Calculated properties

At the HSE06-D3//r²SCAN+rVV10 level, Zr(NEtMe)4 adsorbed on Si(110), with one H on each top Si atom (molecularly adsorbed at 0.60 per nm²) (remark: not checked against measurements) shows an adsorption energy (negative if bound) of -0.83 eV.
At the GGA-PBEsol level, randomly placed Ir atoms on Si sites in IrSi (Pnma) (12.0 defects per 100 lattice sites, i.e. 24% of the Si sublattice) (remark: many defects may have changed form on relaxing; a cell changed shape, which a film might not allow) shows a density of 14.9 g/cm³ and a volume change from the perfect crystal with as many sites (uncertain by 0.5 points or more) of 3.2 %.